NaSiBO4 (space group P6_3) was studied in DD-r2SCANH, where its theoretical band-gap energy equals 9.9 eV.
Within r2SCAN, Na4(CO3)F2 (space group P1) is found to have a theoretical band-gap energy of 4.2 eV.